Simulation summary

We ran r2SCAN+rVV10 on monolayer SnSe contacted by Td-WTe2 and found that its unrelaxed work of separation is 0.365 J/m², its spacing is 3.13 Å, its work function of the contact is 4.71 eV and its change of vacuum level on adding the sheet is -0.0628 eV.